| crystal | symmetry | method | volume per atom [Å³/atom] |
|---|---|---|---|
| NiCoO(CN2) | Pmn21 | r2SCAN meta-GGA | 9.6 |